Calculated properties

Within r2SCAN, the (10-10) surface plane of AlPt2Y [P63/mmc] (3.7 Å thick) is found to have a calculated VBM–CBM gap of 0.0 eV.
Within r2SCAN, AlGaBaTe4 [P4/nbm] is found to have a heat of formation of -1.0 eV per atom.
Sn2Pd4ScY [R-3m] was studied in PET-OMAD-S (machine-learned potential), where its softest optical mode frequency at q = 0 (negative if unstable) equals 59.49 cm-1.
Within PBEsol+SOC, a neutral Mo-on-Se antisite (3-fold site) in Chevrel phase CeMo6Se8 [R-3] (30-atom cell) (remark: doubtful) is found to have a net spin magnetisation per cell of 2.001 μB.
Within HSE06, a N atom occupying an O lattice site (4-fold site) in BiY6O12 [R-3] (x_N = 8.33%) is found to have a D(E) averaged from about 0.4 eV below to about 0.4 eV above EF of 0.000 states/eV per atom.
Within r2SCAN, the (010) surface plane of MnB4 [Pnnm] (13.3 Å thick) is found to have a D(E) averaged from about 0.2 eV below to about 0.2 eV above EF of 0.112 states/eV per atom, a spin polarization near the Fermi level of 1.82 % and a highest spin magnetic moment among all atomic sites of 1.837 μB.
Within PBEsol, a (0001)-oriented slab of Gd2O3 (approximately 12 Å thick, with Se on the outermost O sites) is found to have a nearest-neighbor distance averaged over all atoms of 2.458 Å, a height difference Δz between the highest and lowest atoms of 12.01 Å and a first-neighbor distance from a substitutional site to the film's host atoms of 2.698 Å.
A Co atom occupying a Pt lattice site in L12 Pt3Cr [Pm-3m] (site fraction 1/24) was studied in HSE06, where its highest spin magnetic moment among all atomic sites equals 3.470 μB.